| formula | space group | system | theory | remark | result |
|---|---|---|---|---|---|
| Hf2NbN3 | Immm | (001) surface, 14.2 Å film | GGA-PBEsol | - | work function Φ 3.6 eV |
| B2 MgAg | Pm-3m | - | r²SCAN | - | N(E) within ~0.4 eV of EF 0.269 states/eV per atom |
| CaMg3CdO5 (calcium magnesium cadmium oxide) | #44 | - | MACE-MPA-0 (machine-learned potential) | - | Hill-averaged shear modulus GH 75.18 GPa; VRH Young's modulus 189.1 GPa; ω_max(Γ) of the simulation cell 584.0 cm⁻¹; mixing enthalpy with respect to Immm Mg4CdO5 and Immm Ca4CdO5 56.96 meV atom⁻¹; ν (Hill average) 0.258; speed of sound (longitudinal, polycrystalline) 7.212 km s⁻¹ |
| Sc2ZnSnO6 (scandium zinc tin oxide) | #146 | N dopant on an O site (site 2 of 2), dopant: N, 8.33% | GGA-PBEsol | doubtful | highest spin moment of any atom 0.487 Bohr magnetons |
| PdSeTe | #156 | C dopant on a Se site, sublattice concentration 1/9 | r2SCAN+rVV10 | - | N(E) within ~0.4 eV of EF 0.427 states/eV per atom |
| AgCrSe2 (silver chromium selenide) | #160 | Cu dopant on an Ag site, sublattice concentration 1/7 | SevenNet-0 (machine-learned potential) | - | ΔE_sub 0.1 eV |
| 4H-Ge (0001) surface | - | d_slab = 13.2 Å, hydrogen termination | GGA-PBE | - | ionisation energy 4.4 eV |
| Hf4ZrSe10 | C2/m | sheet, 1 layer | DFT-LDA | - | hole effective mass (harmonic mean over directions) 0.153 m₀ |
| Zr2AlN | P63/mmc | (10-10) surface, 5.6 Å film | AM05 | - | work function Φ 3.5 eV |
| GeO4Si (010) surface | #65 | film thickness 9.3 Å | GGA-PBEsol | - | computed band-gap energy 1.8 eV |
| Mg2Zn3Te5 (magnesium zinc telluride) | #160 | (010) surface plane, film thickness 8.7 Å | HSE06+D3(BJ)-ATM | - | computed Eg^dir 3.108 eV |
| Pd6ZnHg | P-6m2 | - | MS2 | doubtful: it includes the strain energy of another functional's geometry | mixing enthalpy with respect to P63/mmc Pd3Zn and P63/mmc Pd3Hg 21.67 meV atom⁻¹ |